Computed values

With HSE06, we obtain for WS2 (P63/mmc) (at 2 GPa) a computed electronic band gap of 1.22 eV. Experimentally, WS2 (P63/mmc) at ambient pressure has a band gap of 1.35 eV (indirect, bulk). Calculations on tetragonal Al<sub>2</sub>BaHfO<sub>6</sub> (P4/mmm) with BLYP yield a computed electronic band gap of 2.13 eV. With r2SCAN+rVV10, we obtain for monoclinic B<sub>3</sub>InN<sub>2</sub>P<sub>2</sub> (P2<sub>1</sub>/m) a computed electronic band gap of 0.00 eV. With HSE06@PBE, we obtain for tetragonal O<sub>6</sub>Pb<sub>2</sub>SnZr (I4/m) (under 8 GPa) a computed electronic band gap of 3.29 eV. With PBE+rVV10L, we obtain for orthorhombic AgAu<sub>2</sub>CuSn<sub>2</sub> (Immm) a computed electronic band gap of 0.00 eV. With HSE06, we obtain for monoclinic BiGe<sub>2</sub>SbTe<sub>5</sub> (Cm) a computed electronic band gap of 0.36 eV. With HSE06@PBE, we obtain for monoclinic S<sub>4</sub>Tl<sub>2</sub>ZnZr (C2/m) (+3% biaxial strain in (001), no Poisson relaxation) a computed electronic band gap of 1.73 eV. With PBE, we obtain for AgPd (P3m1) a computed electronic band gap of 0.00 eV.